Simulation summary

a freestanding (001)-oriented HfO$_2$ thin film 6 cation layers thick, cut from the ferroelectric orthorhombic Pca2_1 phase (titanium substituted for hafnium in the surface cation layer on the negative polar side, 1 per 52 Å² (1×2) cell, each cell with 2 OH⁻ added on the positive side and 2 H⁺ on the negative, polar axis along c) was studied in r2SCAN+rVV10 (remark: not checked against measurements), where its mean change on doping in the bond vectors of cation layer 1 (counted from the polarization's positive face) equals 0.00 Å, its mean change on doping in the bond vectors of cation layer 2 (counted from the polarization's positive face) equals 0.00 Å, its mean change on doping in the bond vectors of cation layer 3 (counted from the polarization's positive face) equals 0.00 Å, its mean change on doping in the bond vectors of cation layer 4 (counted from the polarization's positive face) equals 0.01 Å, its mean change on doping in the bond vectors of cation layer 5 (counted from the polarization's positive face) equals 0.05 Å and its mean change on doping in the bond vectors of cation layer 6 (counted from the polarization's positive face) equals 0.10 Å.
Within r2SCAN+rVV10, an unsupported ultrathin film of rutile-phase TiO$_2$ (P42/mnm) consisting of 6 cation planes parallel to (110) (2×1 cell, bare, 1 Al on Ti sites and 1 F on O sites per 38 Å² cell, dopants in the middle layers) (remark: not checked against measurements) is found to have a mean change on doping in the bond vectors of cation layer 1 (counted from the surface, mean of both faces) of 0.01 Å, a mean change on doping in the bond vectors of cation layer 2 (counted from the surface, mean of both faces) of 0.02 Å and a mean change on doping in the bond vectors of cation layer 3 (counted from the surface, mean of both faces) of 0.11 Å.
a free-standing (-111) film of 6 cation layers cut from monoclinic (P21/c) Hf0.5Zr0.5O2 (Hf and Zr in alternate planes, with 2 H2O taken up on each face, doped with 1 Ge for Hf per 44 Å² cell, dopants in the middle layers) was studied in r2SCAN+rVV10 (remark: not checked against measurements; sensitive to the arrangement of H), where its mean change on doping in the bond vectors of cation layer 1 (counted from the face with the higher vacuum level before doping) equals 0.03 Å, its mean change on doping in the bond vectors of cation layer 2 (counted from the face with the higher vacuum level before doping) equals 0.05 Å, its mean change on doping in the bond vectors of cation layer 3 (counted from the face with the higher vacuum level before doping) equals 0.11 Å, its mean change on doping in the bond vectors of cation layer 4 (counted from the face with the higher vacuum level before doping) equals 0.22 Å, its mean change on doping in the bond vectors of cation layer 5 (counted from the face with the higher vacuum level before doping) equals 0.09 Å and its mean change on doping in the bond vectors of cation layer 6 (counted from the face with the higher vacuum level before doping) equals 0.04 Å.
Within r2SCAN+rVV10, a free-standing (100) nanosheet of β-Ga$_2$O$_3$ (C2/m) containing 6 layers of cations (indexed on a 12.2 × 3.0 × 5.8 Å cell, 2×1 cell, bare, doped with 1 Mg for Ga and 1 interstitial H per 35 Å² cell, dopants in the outermost cation layer) (remark: not checked against measurements) is found to have a mean change on doping in the bond vectors of cation layer 1 (counted from the face near the dopants) of 0.25 Å, a mean change on doping in the bond vectors of cation layer 2 (counted from the face near the dopants) of 0.03 Å, a mean change on doping in the bond vectors of cation layer 3 (counted from the face near the dopants) of 0.01 Å, a mean change on doping in the bond vectors of cation layer 4 (counted from the face near the dopants) of 0.00 Å, a mean change on doping in the bond vectors of cation layer 5 (counted from the face near the dopants) of 0.00 Å and a mean change on doping in the bond vectors of cation layer 6 (counted from the face near the dopants) of 0.00 Å.
Within r2SCAN+rVV10, a free-standing (100) film of 6 cation layers cut from polar orthorhombic (Pca21) Hf0.5Zr0.5O2 (polar axis c, Hf and Zr in alternate planes, 1×2 cell, bare, doped with 1 La for Hf and 1 F for O per 51 Å² cell, dopants in the outermost cation layer at the face with the lower vacuum level before doping) (remark: not checked against measurements; the doped film is only metastable) is found to have a mean change on doping in the bond vectors of cation layer 1 (counted from the face with the higher vacuum level before doping) of 0.00 Å, a mean change on doping in the bond vectors of cation layer 2 (counted from the face with the higher vacuum level before doping) of 0.01 Å, a mean change on doping in the bond vectors of cation layer 3 (counted from the face with the higher vacuum level before doping) of 0.01 Å, a mean change on doping in the bond vectors of cation layer 4 (counted from the face with the higher vacuum level before doping) of 0.03 Å, a mean change on doping in the bond vectors of cation layer 5 (counted from the face with the higher vacuum level before doping) of 0.12 Å and a mean change on doping in the bond vectors of cation layer 6 (counted from the face with the higher vacuum level before doping) of 0.32 Å.
Within r2SCAN+rVV10, a free-standing (001) slab of monoclinic (P21/c) ZrO$_2$ with 6 cation layers (2×1 cell, bare, 1 La on Zr sites and 1 F on O sites per 54 Å² cell, dopants in the middle layers) (remark: not checked against measurements) is found to have a mean change on doping in the bond vectors of cation layer 1 (counted from the surface, mean of both faces) of 0.08 Å, a mean change on doping in the bond vectors of cation layer 2 (counted from the surface, mean of both faces) of 0.15 Å and a mean change on doping in the bond vectors of cation layer 3 (counted from the surface, mean of both faces) of 0.19 Å.
a free-standing (-111) film of 6 cation layers cut from monoclinic (P21/c) ZrO2 (bare, doped with 1 Ba for Zr and 1 O vacancy per 44 Å² cell, dopants in the outermost cation layer) was studied in r2SCAN+rVV10 (remark: not checked against measurements), where its mean change on doping in the bond vectors of cation layer 1 (counted from the face near the dopants) equals 0.54 Å, its mean change on doping in the bond vectors of cation layer 2 (counted from the face near the dopants) equals 0.08 Å, its mean change on doping in the bond vectors of cation layer 3 (counted from the face near the dopants) equals 0.02 Å, its mean change on doping in the bond vectors of cation layer 4 (counted from the face near the dopants) equals 0.00 Å, its mean change on doping in the bond vectors of cation layer 5 (counted from the face near the dopants) equals 0.00 Å and its mean change on doping in the bond vectors of cation layer 6 (counted from the face near the dopants) equals 0.01 Å.
a free-standing (100) film of 6 cation layers cut from polar orthorhombic (Pca21) HfO2 (polar axis c, 1×2 cell, bare, doped with 1 La for Hf and 1 interstitial H per 51 Å² cell, dopants in the outermost cation layer) was studied in r2SCAN+rVV10 (remark: not checked against measurements; the doped film is only metastable), where its mean change on doping in the bond vectors of cation layer 1 (counted from the face near the dopants) equals 0.35 Å, its mean change on doping in the bond vectors of cation layer 2 (counted from the face near the dopants) equals 0.11 Å, its mean change on doping in the bond vectors of cation layer 3 (counted from the face near the dopants) equals 0.03 Å, its mean change on doping in the bond vectors of cation layer 4 (counted from the face near the dopants) equals 0.01 Å, its mean change on doping in the bond vectors of cation layer 5 (counted from the face near the dopants) equals 0.01 Å and its mean change on doping in the bond vectors of cation layer 6 (counted from the face near the dopants) equals 0.00 Å.
a free-standing (001) slab of monoclinic (P21/c) ZrO$_2$ with 6 cation layers (2×1 cell, bare, 2 Y_Zr + 1 V_O per 54 Å² cell, dopants in the second cation layer) was studied in r2SCAN+rVV10 (remark: not checked against measurements; includes a lasting rearrangement of the host), where its mean change on doping in the bond vectors of cation layer 1 (counted from the face near the dopants) equals 0.74 Å, its mean change on doping in the bond vectors of cation layer 2 (counted from the face near the dopants) equals 0.43 Å, its mean change on doping in the bond vectors of cation layer 3 (counted from the face near the dopants) equals 0.06 Å, its mean change on doping in the bond vectors of cation layer 4 (counted from the face near the dopants) equals 0.03 Å, its mean change on doping in the bond vectors of cation layer 5 (counted from the face near the dopants) equals 0.01 Å and its mean change on doping in the bond vectors of cation layer 6 (counted from the face near the dopants) equals 0.01 Å.
Within r2SCAN+rVV10, a free-standing ($\bar{1}$11) slab of monoclinic (P21/c) HfO$_2$ with 6 cation layers (bare slab, 1 Ca_Hf + 1 V_O per 44 Å² cell, Ca in the topmost cation layer) (remark: not checked against measurements) is found to have a mean change on doping in the bond vectors of cation layer 1 (counted from the face near the dopants) of 0.42 Å, a mean change on doping in the bond vectors of cation layer 2 (counted from the face near the dopants) of 0.08 Å, a mean change on doping in the bond vectors of cation layer 3 (counted from the face near the dopants) of 0.02 Å, a mean change on doping in the bond vectors of cation layer 4 (counted from the face near the dopants) of 0.01 Å, a mean change on doping in the bond vectors of cation layer 5 (counted from the face near the dopants) of 0.01 Å and a mean change on doping in the bond vectors of cation layer 6 (counted from the face near the dopants) of 0.01 Å.
Within r2SCAN+rVV10, a free-standing (001) slab of monoclinic (P21/c) Hf$_{0.5}$Zr$_{0.5}$O$_2$ with 6 cation layers (2×1 cell with Hf and Zr in alternating planes, unpassivated surfaces, 1 Sr replacing Hf and 1 O vacancy per 53-Å² cell, dopants in the outer cation layer at the side with the lower vacuum level before doping) (remark: not checked against measurements; includes a lasting rearrangement of the host) is found to have a mean change on doping in the bond vectors of cation layer 1 (counted from the face with the higher vacuum level before doping) of 0.01 Å, a mean change on doping in the bond vectors of cation layer 2 (counted from the face with the higher vacuum level before doping) of 0.02 Å, a mean change on doping in the bond vectors of cation layer 3 (counted from the face with the higher vacuum level before doping) of 0.03 Å, a mean change on doping in the bond vectors of cation layer 4 (counted from the face with the higher vacuum level before doping) of 0.06 Å, a mean change on doping in the bond vectors of cation layer 5 (counted from the face with the higher vacuum level before doping) of 0.18 Å and a mean change on doping in the bond vectors of cation layer 6 (counted from the face with the higher vacuum level before doping) of 0.71 Å.
Within r2SCAN+rVV10, a freestanding (001)-oriented Hf$_{0.5}$Zr$_{0.5}$O$_2$ thin film 6 cation layers thick, cut from the ferroelectric orthorhombic Pca2_1 phase (P along c, Hf and Zr in alternate planes, 1×2 periodicity, 2 OH⁻ on the positive polar surface and 2 H⁺ on the negative polar surface, doping 2 Y_Hf and 1 V_O per 53 Å², dopant sites in the top cation layer of the positive polar surface) (remark: not checked against measurements; includes a lasting rearrangement of the host) is found to have a mean change on doping in the bond vectors of cation layer 1 (counted from the polarization's positive face) of 0.52 Å, a mean change on doping in the bond vectors of cation layer 2 (counted from the polarization's positive face) of 0.21 Å, a mean change on doping in the bond vectors of cation layer 3 (counted from the polarization's positive face) of 0.06 Å, a mean change on doping in the bond vectors of cation layer 4 (counted from the polarization's positive face) of 0.02 Å, a mean change on doping in the bond vectors of cation layer 5 (counted from the polarization's positive face) of 0.01 Å and a mean change on doping in the bond vectors of cation layer 6 (counted from the polarization's positive face) of 0.00 Å.
a free-standing (110) film of 6 cation layers cut from rutile (P42/mnm) SnO2 (2×1 cell, bare, doped with 2 Ga for Sn and 1 O vacancy per 43 Å² cell, dopants in the middle layers) was studied in r2SCAN+rVV10 (remark: not checked against measurements), where its mean change on doping in the bond vectors of cation layer 1 (counted from the surface, mean of both faces) equals 0.04 Å, its mean change on doping in the bond vectors of cation layer 2 (counted from the surface, mean of both faces) equals 0.05 Å and its mean change on doping in the bond vectors of cation layer 3 (counted from the surface, mean of both faces) equals 0.29 Å.
Within r2SCAN+rVV10, a free-standing (-111) film of 6 cation layers cut from monoclinic (P21/c) ZrO2 (bare, doped with 1 Ti for Zr per 44 Å² cell, dopants in the middle layers) (remark: not checked against measurements) is found to have a mean change on doping in the bond vectors of cation layer 1 (counted from the surface, mean of both faces) of 0.01 Å, a mean change on doping in the bond vectors of cation layer 2 (counted from the surface, mean of both faces) of 0.03 Å and a mean change on doping in the bond vectors of cation layer 3 (counted from the surface, mean of both faces) of 0.06 Å.
a free-standing ($\bar{1}$11) slab of monoclinic (P21/c) Hf$_{0.5}$Zr$_{0.5}$O$_2$ with 6 cation layers (Hf and Zr in alternate planes, bare, doped with 2 N for O and 1 O vacancy per 44 Å² cell, dopants in the second cation layer) was studied in r2SCAN+rVV10 (remark: not checked against measurements; includes a move of the O vacancy to the surface), where its mean change on doping in the bond vectors of cation layer 1 (counted from the face near the dopants) equals 0.82 Å, its mean change on doping in the bond vectors of cation layer 2 (counted from the face near the dopants) equals 0.35 Å, its mean change on doping in the bond vectors of cation layer 3 (counted from the face near the dopants) equals 0.14 Å, its mean change on doping in the bond vectors of cation layer 4 (counted from the face near the dopants) equals 0.07 Å, its mean change on doping in the bond vectors of cation layer 5 (counted from the face near the dopants) equals 0.04 Å and its mean change on doping in the bond vectors of cation layer 6 (counted from the face near the dopants) equals 0.03 Å.
Within r2SCAN+rVV10, a freestanding (010)-oriented ZrO$_2$ thin film 6 cation layers thick, cut from the ferroelectric orthorhombic Pca2_1 phase (polar axis c, 2×1 cell, bare, doped with 2 N for O and 1 O vacancy per 54 Å² cell, dopants in the outermost cation layer) (remark: not checked against measurements) is found to have a mean change on doping in the bond vectors of cation layer 1 (counted from the face near the dopants) of 0.46 Å, a mean change on doping in the bond vectors of cation layer 2 (counted from the face near the dopants) of 0.35 Å, a mean change on doping in the bond vectors of cation layer 3 (counted from the face near the dopants) of 0.40 Å, a mean change on doping in the bond vectors of cation layer 4 (counted from the face near the dopants) of 0.26 Å, a mean change on doping in the bond vectors of cation layer 5 (counted from the face near the dopants) of 0.08 Å and a mean change on doping in the bond vectors of cation layer 6 (counted from the face near the dopants) of 0.03 Å.
a free-standing (100) film of 6 cation layers cut from polar orthorhombic (Pca21) ZrO2 (polar axis c, 1×2 cell, bare, doped with 2 Lu for Zr and 1 O vacancy per 51 Å² cell, dopants in the middle layers) was studied in r2SCAN+rVV10 (remark: not checked against measurements; the doped film is only metastable), where its mean change on doping in the bond vectors of cation layer 1 (counted from the surface, mean of both faces) equals 0.18 Å, its mean change on doping in the bond vectors of cation layer 2 (counted from the surface, mean of both faces) equals 0.22 Å and its mean change on doping in the bond vectors of cation layer 3 (counted from the surface, mean of both faces) equals 0.24 Å.